Crystal & System & Theory & Remark & Result \\
\hline
wurtzite AlN with Mg on 8.33% of the cation sites and Hf on 8.33% of the cation sites & (0001) film at -2% biaxial strain, one quasi-random Al40Mg4Hf4N48 cell, single domain & DFT-r2SCAN & not checked against measurements & e33 piezoelectric coefficient 1.43 C m⁻²; e31 piezoelectric coefficient -0.74 C m⁻²; e15 piezoelectric coefficient -0.44 C m⁻²; effective piezoelectric stress coefficient e$_{31}$,f of a clamped film -1.21 C m⁻² \\
V_O plus 2 N replacing 2 neighboring O, near the a-Al$_2$O$_3$/a-InGaZnO$_4$ heterointerface & in the amorphous Al$_2$O$_3$, 0.4 Å away from interface 2 & DFT-r2SCAN & one site in one model; one charge is only metastable; the defect moves or rebonds away from this site; includes a wider rearrangement of the stack; the same calculation in HSE06 missed its lab check & E$_t$ − E$_v$ (+1/0), a-InGaZnO$_4$ 1.87 eV \\